DFT results

rhombohedral HfO<sub>7</sub>V<sub>2</sub> (R-3m, #166), (01-12) face by DFT (r2SCAN) => adsorption energy of H2O on a metal or metalloid ion -1.54 eV, adsorption energy of NH3 on a metal or metalloid ion -1.65 eV, adsorption energy of H2O on a metal or metalloid ion less that of NH3 0.11 eV
monoclinic AgFeO<sub>8</sub>W<sub>2</sub> (P2/c, #13), (0 1 0) face, on: cation by r²SCAN+U => adsorption energy of H2O on a metal or metalloid ion -1.00 eV, adsorption energy of NH3 on a metal or metalloid ion -1.26 eV, adsorption energy of H2O on a metal or metalloid ion less that of NH3 0.26 eV
anatase O<sub>2</sub>Ti, (1 0 0) face, on: cation by DFT (r2SCAN) => adsorption energy of H2O on a metal or metalloid ion -0.71 eV, adsorption energy of NH3 on a metal or metalloid ion -0.90 eV, adsorption energy of H2O on a metal or metalloid ion less that of NH3 0.19 eV
orthorhombic Ca<sub>2</sub>O<sub>9</sub>Ti<sub>5</sub> (Pmm2, #25), (0 1 0) face by r²SCAN+U (remark: with the H2O split) => adsorption energy of H2O on a metal or metalloid ion -1.89 eV, adsorption energy of CO on a metal or metalloid ion less that of H2O 1.42 eV
orthorhombic O<sub>3</sub>TiZn (Imma, #74), (0 1 0) face by r²SCAN+U => adsorption energy of H2O on a metal or metalloid ion -1.07 eV, adsorption energy of NH3 on a metal or metalloid ion -1.39 eV, adsorption energy of H2O on a metal or metalloid ion less that of NH3 0.32 eV
monoclinic GaO<sub>9</sub>V<sub>3</sub> (C2/c, #15), (1 0 0) face by DFT (r2SCAN) (remark: with the H2O split) => adsorption energy of H2O on a metal or metalloid ion -1.43 eV, adsorption energy of H2O on a metal or metalloid ion less that of NH3 0.41 eV
triclinic Ni<sub>7</sub>O<sub>10</sub>Rh<sub>2</sub> (P-1, #2), (2 -2 1) face, on: cation by r²SCAN+U => adsorption energy of H2O on a metal or metalloid ion -1.04 eV, adsorption energy of NH3 on a metal or metalloid ion -1.64 eV, adsorption energy of H2O on a metal or metalloid ion less that of NH3 0.60 eV
triclinic NiO<sub>3</sub>Pt (P-1, #2), (0 1 -2) face, on: cation by r²SCAN+U (remark: with the H2O split) => adsorption energy of H2O on a metal or metalloid ion -2.34 eV